Computed values

| formula | symmetry | case | functional | ionization potential (IP) [eV] |
|---|---|---|---|---|
| trigonal SrCdSnH2 (11-20) | #156 | 11.9 Å slab | hybrid DFT (HSE06) | 4.46 |
| Sb2Se3 (antimony selenide) | - | 2D form | DFT (PBE) | 5.21 |